At the PBEsol on r²SCAN+rVV10 geometries level, a free-standing (-111) film of 8 cation layers cut from monoclinic (P21/c) HfO2 (with 4 H2O taken up on each face per 44 Å² cell) (remark: not checked against measurements) shows an E − E_ref (ref.: bulk monoclinic P21/c with isolated H2O at 0 K) of -89.2 meV per cation. According to one-shot HSE06 on r²SCAN+rVV10 orbitals and geometries, a slab model of the tetragonal ZrO2 (110) surface (P42/nmc, free-standing, 6 cation layers) (Miller indices referred to a 3.6 × 3.6 × 5.2 Å cell, 3 H2O adsorbed per 26 Å² surface cell on each side) (remark: not checked against measurements) has an E − E_ref (ref.: bulk monoclinic P21/c with isolated H2O at 0 K) of -3.7 meV per cation and a parent bulk phase energy with the monoclinic (P21/c) bulk set to zero of 96.6 meV per cation.